1. tetragonal Mg2Rh2Al in #127: SevenNet-l3i5 (machine-learned potential) ΔEf -0.63 eV atom⁻¹
2. trigonal MgLaNi2Ga2 in #164, neutral antisite Mg on the Ni sublattice, 24-atom cell: r2SCAN avg. 1NN radial relaxation around the defect (+ outward, − inward) 0.113 Å, largest host-atom relaxation distance 0.191 Å